First-principles data

1. LaNiSb (lanthanum nickel antimonide) (I4_1md): r2SCAN bare intraband plasma frequency ħω_p 1.96 eV, smallest principal Drude plasma energy ħω_p 1.40 eV, energy of the lowest plasmon mode 13.33 eV, solar-weighted absorptance of an optically thick sample 54 %, VLT (10 nm film) 37 %, width of the hyperbolic frequency range 0.00 eV
2. intermetallic LaNi2Bi2 (P4/nmm): r2SCAN bare intraband plasma frequency ħω_p 3.64 eV, smallest principal Drude plasma energy ħω_p 3.02 eV, energy of the lowest plasmon mode 13.70 eV, solar-weighted absorptance of an optically thick sample 46 %, VLT (10 nm film) 30 %, width of the hyperbolic frequency range 0.00 eV
3. intermetallic La4ZnGa2 (R-3m): r2SCAN bare intraband plasma frequency ħω_p 2.51 eV, energy of the lowest plasmon mode 11.70 eV, plasmonic figure of merit −ε′/ε″ at 633 nm 0.16, solar-weighted absorptance of an optically thick sample 41 %, VLT (10 nm film) 24 %, width of the hyperbolic frequency range 0.00 eV
4. Y2Rh5ZnB2 (P4/mbm): r2SCAN bare intraband plasma frequency ħω_p 3.76 eV, smallest principal Drude plasma energy ħω_p 3.19 eV, energy of the lowest plasmon mode 13.28 eV, solar-weighted absorptance of an optically thick sample 46 %, VLT (10 nm film) 26 %, width of the hyperbolic frequency range 0.00 eV
5. intermetallic Ca2PtIn (Amm2): r2SCAN bare intraband plasma frequency ħω_p 4.23 eV, smallest principal Drude plasma energy ħω_p 3.01 eV, energy of the lowest plasmon mode 10.25 eV, plasmonic figure of merit −ε′/ε″ at 633 nm 0.53, solar-weighted absorptance of an optically thick sample 39 %, VLT (10 nm film) 42 %
6. MgPd (P4/mmm): r2SCAN bare intraband plasma frequency ħω_p 7.56 eV, smallest principal Drude plasma energy ħω_p 6.19 eV, energy of the lowest plasmon mode 12.29 eV, plasmonic figure of merit −ε′/ε″ at 633 nm 1.1, solar-weighted absorptance of an optically thick sample 25 %, VLT (10 nm film) 42 %
7. intermetallic HfZrCu2Ga2 (P-6m2): r2SCAN bare intraband plasma frequency ħω_p 2.71 eV, smallest principal Drude plasma energy ħω_p 1.92 eV, energy of the lowest plasmon mode 14.41 eV, solar-weighted absorptance of an optically thick sample 47 %, VLT (10 nm film) 28 %, width of the hyperbolic frequency range 0.01 eV
8. intermetallic Ta4WIr5 (P4/mmm): r2SCAN bare intraband plasma frequency ħω_p 7.23 eV, smallest principal Drude plasma energy ħω_p 6.47 eV, energy of the lowest plasmon mode 14.64 eV, solar-weighted absorptance of an optically thick sample 39 %, VLT (10 nm film) 18 %, width of the hyperbolic frequency range 0.00 eV